Simulation summary

Within r2SCAN+D4, Al2ZrTe4Cl2 in P-3m1 is found to have a ρ_calc of 4.22 g/cc and a ΔE vs. competing phases of 20 meV atom⁻¹. Th3Tc2Ge3 in Cmcm was studied in r2SCAN meta-GGA, where its spin polarization P of the electric current (P < 0 for minority spin) equals 0.0 %, its ħω_p (minimum over directions) equals 1.50 eV, its free-carrier plasma frequency along the direction where it is highest equals 1.83 eV, its ρ × λ equals 35.6 10⁻¹⁶ Ω m², its (ρλ)_min (best transport axis) equals 29.5 10⁻¹⁶ Ω m² and its ρ × λ (worst-case axis) equals 39.9 10⁻¹⁶ Ω m². Within r2SCAN+rVV10, LiBiSb2 in P4/nmm is found to have a ΔE_f of -0.15 eV per atom. RbCl3 in Pnma was studied in HSE06 hybrid DFT, where its calculated energy gap equals 4.24 eV.